First-principles data

Crystal, Symmetry, Theory, L*, Redness (a*), CIELAB yellow-blue coordinate b*, Colour coordinate C* (CIELAB)
Pd2AuGa, P4/mmm, r²SCAN, 80, 1, 6, 6
CaY2HfAs4, P2/m, r²SCAN, 69, -2, 3, 3
AgBi2S4, Fd-3m, r²SCAN+rVV10, 64, 1, -4, 5
MgPd4Te, No. 38, r²SCAN, 80, 0.00, 3, 3
Ca8Rh3Ag2, Cmmm, r²SCAN, 82, 0.00, 8, 8
Y4RhPt3, No. 25, r²SCAN, 76, 1, -2, 2
Mg7Al10, No. 166, r²SCAN, 93, 0.00, 0.00, 0.00
NiCu, No. 194, r²SCAN, 84, 0.00, 4, 4
Zr5Ag, No. 123, r²SCAN, 81, 2, 5, 5
PdPt8Al2, No. 12, r²SCAN, 85, 0.00, 5, 5
Nb3NiC, No. 63, r²SCAN, 78, 4, 5, 6
Sc7Bi, No. 225, r²SCAN, 77, 0.00, 3, 3
MgRh6As4, No. 187, r²SCAN, 74, 1, -2, 3
CaSc5Se6, No. 12, r²SCAN, 56, 33, 38, 51
Mg5HfRh6, No. 65, r²SCAN, 78, -1, 3, 3
Ca2Ni2In, Cmmm, r²SCAN, 80, 2, 0.00, 2
CaMg2Ga10, No. 69, r²SCAN, 91, 0.00, -1, 1
Ta2Nb5Ru, Pbam, r²SCAN, 82, -1, 3, 3
ZrNiZn11, C2/m, r²SCAN, 78, 1, 0.00, 1
LaNi5P3, No. 63, r²SCAN, 75, 2, 6, 6
Lu4CoB13, No. 128, r²SCAN, 72, 0.00, 9, 9
ZrCd, No. 129, r²SCAN, 80, -4, 3, 5
Pt2TiSn, No. 63, r²SCAN, 78, 1, 0.00, 1
La4BBr5, C2/m, r²SCAN+rVV10, 49, -3, 3, 4
Sr3Pt4Zn7, C2/m, r²SCAN, 83, 0.00, 11, 11
PdPt7Si2, No. 139, r²SCAN, 80, 3, 4, 5
ScCuIn5, No. 123, r²SCAN, 86, 1, 1, 1
TaIr3, No. 194, r²SCAN, 78, 0.00, -2, 2
Ag2SnSbS4, No. 31, r²SCAN+rVV10, 72, -2, 1, 3
Hf2CuZn, No. 38, r²SCAN, 76, -1, 7, 7
La2ZrIrP2O2, No. 115, r²SCAN, 59, 0.00, -10, 10
LiPaPt6, No. 123, r²SCAN, 80, -6, 0.00, 6